formula, space group, case, method, remark, result
TlHClBr, #8, "(010) surface, thickness t = 7.5 Å", HISS, -, calculated Eg (direct) 4.551 eV
Ti₂RuAu, #123, "(110) surface, thickness t = 8.6 Å", DFT (r2SCAN), -, surface energy γ 1.81 J m-2
Ca2Sr6NiPd, Amm2, -, MACE-MPA-0 (machine-learned potential), -, compression modulus 17 GPa
CoPd₄Ni₄, #139, -, DFT-PBEsol, -, volume per atom 12.4 A^3/atom
NpCuPO, P4/nmm, -, r²SCAN+SOC, -, DOS near EF (about ±0.2 eV) 1.207 states/eV per atom; largest atomic spin magnetic moment 3.159 μB; highest atom-resolved orbital moment mL in absolute value 2.627 μB
CaTi2Ga4, I4/mmm, "(100) surface, 3.4 Å film", DFT (r2SCAN), -, surface energy γ 1.55 J m-2
Ti₃W₄, #42, "(010) surface, thickness t = 11.3 Å", EAM (force field), -, surface energy γ 1.99 J m-2
SrHfB₂C₂, #164, -, DFT (r2SCAN), -, lattice constant a 2.965 angstrom; c-axis length 8.204 angstrom
TiSi, #65, "(010) surface, thickness t = 6.2 Å", DFT (r2SCAN), -, average nearest-neighbor distance ⟨dNN⟩ 2.639 angstrom; film thickness measured between the outermost atomic centers 4.146 angstrom; shortest interatomic distance 2.638 angstrom
CaBe₂N₂, #140, "(100) surface, thickness t = 8.3 Å", TASK, -, electron affinity 1.41 eV
Mg₃Zn₈Al, #160, "Ge_Al defect, on 1 of 4 sublattice sites", hybrid DFT (HSE06), doubtful: it includes the strain energy of another functional's geometry, ΔE_sub 0.21 eV
CaMgNbN₃, #5, -, DFT (r2SCAN), -, electron effective mass m* 0.61 m_0
Mg₂Al₂S₂Se₃, #164, -, r²SCAN+rVV10, doubtful: it includes the strain energy of another functional's geometry, formation enthalpy -1.34 eV/atom
SrCoGe₂, #166, "v_Co⁰ defect, 32-atom supercell", r²SCAN+rVV10, -, DOS near EF (about ±0.4 eV) 0.494 states/eV per atom; DOS spin polarization near EF -34.75 %; largest atomic spin magnetic moment 1.018 μB
BaSrIn, -, "thin (110)-oriented layer, thickness ≈ 14 Å", DFT-PBEsol, -, DOS near EF (about ±0.2 eV) 1.410 states/eV per atom
K₄BeAs₂, #166, "Be_As⁰ defect, relative to the pure elements, supercell of 49 atoms", DFT (r2SCAN), -, formation enthalpy 4.77 eV